First-principles data

When the potassium lithium niobium oxide KLiNb₂O₆ (space group #160) ((0001) biaxial strain, ε = +1.6%) is calculated with DFT-r2SCAN (remark: doubtful), the harmonic mean of the directional hole effective masses is 2.193 m0.

When rhombohedral LiNiO₂ is calculated with DFT-PBEsol, the atomic volume is 8.2 Å³/atom.

We ran DFT-r2SCAN on Ta2Nb2AsP3 (space group Pmm2) (+2.4% uniaxial strain along [100], other dimensions held) and found that its strain energy Es is 9.560 meV atom⁻¹ and its uniaxial stress σ (positive in tension) is 7.834 GPa.

We ran PW91 on rock-salt SnC and found that its atomic volume is 14.5 Å³/atom.

When Cu2PbSiSe4 (space group I-4) is calculated with DFT-PBE, the calculated energy band gap is 0.66 eV.

We ran PBE+D3(BJ) on the calcium silver arsenide CaAgAs (space group #189) ((0001) biaxial strain, ε = -1.6%) and found that its strain energy Es is 4.546 meV atom⁻¹ and its avg. in-plane stress (+ = tension) is -2.223 GPa.

We ran AM05+SOC on the neodymium selenide NdSe (space group #225) (lattice parameters set to NdTe values) and found that its magnetization M is 1.92 μB/atom.

When the indium aluminum nitride InAlN₂ (space group #156) (uniaxially strained by -3% along [0001]) is calculated with DFT-PBEsol, the atomic volume is 12.7 Å³/atom.